crystal, functional, remark, result
the reaction Al(N(CH3)2)2* → Al(N(CH3)2)* + N(CH3)2* on Al-terminated Al3Ta(110), harmonic transition-state theory on optB88-vdW//rev-vdW-DF2, the same calculation in rev-vdW-DF2 missed its lab check on barriers, "log10(k1/s⁻¹), forward step, T = 200 °C 2.7; log10(k1/s⁻¹), forward step, T = 300 °C 4.6; log10(k1/s⁻¹), forward step, T = 400 °C 5.9; log10 kb (s⁻¹ per site, unit coverages) at 300 °C 9.2"
CH3N(C)CH2CN(CH)CH3* → CH3N(C)CH2CNCH3* + CH* on Ni(111), harmonic transition-state theory on optB88-vdW//rev-vdW-DF2, the same calculation in rev-vdW-DF2 missed its lab check on barriers, "log10(k1/s⁻¹), forward step, T = 200 °C 8.4; log10(k1/s⁻¹), forward step, T = 300 °C 9.1; log10(k1/s⁻¹), forward step, T = 400 °C 9.7; log10 kb (s⁻¹ per site, unit coverages) at 300 °C 1.1"
decomposition of surface-bound CC(O)CO to surface-bound CC(C)O and oxygen adatom on Mo(111), harmonic transition-state theory on r2SCAN+rVV10//rev-vdW-DF2, the same calculation in rev-vdW-DF2 missed its lab check on barriers, "log10(k1/s⁻¹), forward step, T = 200 °C 3.7; log10(k1/s⁻¹), forward step, T = 300 °C 5.4; log10(k1/s⁻¹), forward step, T = 400 °C 6.6; log10 kb (s⁻¹ per site, unit coverages) at 300 °C -2.9"
NH* dissociation to H* and N* on γ-TiAl(110) with Al termination, harmonic transition-state theory on RPBE//rev-vdW-DF2, -, "log10(k1/s⁻¹), forward step, T = 200 °C 4.3; log10(k1/s⁻¹), forward step, T = 300 °C 5.9; log10(k1/s⁻¹), forward step, T = 400 °C 7.0; log10 kb (s⁻¹ per site, unit coverages) at 300 °C -0.1"
CH2OH* dissociation into CHOH* and H* on the Si-terminated C49-TiSi2(021) surface (a < c < b), harmonic transition-state theory on r2SCAN+rVV10//rev-vdW-DF2, the same calculation in rev-vdW-DF2 missed its lab check on barriers, "log10(k1/s⁻¹), forward step, T = 200 °C 2.5; log10(k1/s⁻¹), forward step, T = 300 °C 4.3; log10(k1/s⁻¹), forward step, T = 400 °C 5.5; log10 kb (s⁻¹ per site, unit coverages) at 300 °C 8.9"
decomposition of surface-bound CF3C(O)CC(CF3)O to surface-bound CF2C(O)CC(CF3)O and fluorine adatom on Rh(211), harmonic transition-state theory on optB88-vdW//rev-vdW-DF2, the same calculation in rev-vdW-DF2 missed its lab check on barriers, "log10(k1/s⁻¹), forward step, T = 200 °C 5.7; log10(k1/s⁻¹), forward step, T = 300 °C 7.0; log10(k1/s⁻¹), forward step, T = 400 °C 8.0; log10 kb (s⁻¹ per site, unit coverages) at 300 °C -2.3"
Ti(HBr)NBr* dissociation into TiNBr* and HBr* on the N/Ti-terminated TiN(100) surface, harmonic transition-state theory on r2SCAN+rVV10//rev-vdW-DF2, "the same calculation in rev-vdW-DF2 missed its lab check on barriers; freeing the products takes more than this barrier; the barrier may be far too high, as the path may not begin at the reactant's lowest pose; only an estimate, as no saddle converged; a reactant or product has no intact minimum", "log10(k1/s⁻¹), forward step, T = 200 °C 11.4; log10(k1/s⁻¹), forward step, T = 300 °C 11.6; log10(k1/s⁻¹), forward step, T = 400 °C 11.7"
"reaction IrI3(a) → IrI2(a) + I(a) on IrSi(011), Si termination, b < a < c axis convention", harmonic transition-state theory on r2SCAN+rVV10//rev-vdW-DF2, the same calculation in rev-vdW-DF2 missed its lab check on barriers, "log10(k1/s⁻¹), forward step, T = 200 °C 8.5; log10(k1/s⁻¹), forward step, T = 300 °C 9.1; log10(k1/s⁻¹), forward step, T = 400 °C 9.6; log10 kb (s⁻¹ per site, unit coverages) at 300 °C 5.0"